When monoclinic Ag<sub>5</sub>Br<sub>6</sub> [C2/m, No. 12] is calculated with r²SCAN+rVV10, the resistivity times mean free path along worst axis is 266 ×10⁻¹⁶ Ω m².
When rhombohedral Ti<sub>2</sub>Cr<sub>3</sub>Co [R-3m, No. 166] is calculated with r²SCAN, the resistivity times mean free path along worst axis is 13.6 ×10⁻¹⁶ Ω m² and the spin polarisation of current is 23 %.